Simulation summary

Ti2Ru4IrAl3 in P4mm, tetragonal, (001) in-plane biaxial strain of -2.4% | RPBE | calculated band gap E_g 0.0 eV
Ti3TaSi8 in Cm, monoclinic, +3.6% [010] uniaxial strain, lateral dimensions fixed | SevenNet-l3i5 (machine-learned potential) | strain-induced change in total energy 14.87 meV per atom | longitudinal stress in uniaxial tension (+) or compression (−) 8.816 GPa
Na2TiWO6 in R3, rhombohedral, -0.5% uniaxial strain parallel to [11-20] | DFT (PBEsol) | calculated band gap E_g 2.1 eV
ordered MgZr0.5Ti0.5O3 in Pmm2, orthorhombic | MACE-MPA-0+D3(BJ) (machine-learned potential) | lowest optical phonon frequency at Γ (imaginary shown as negative) 36.51 cm^-1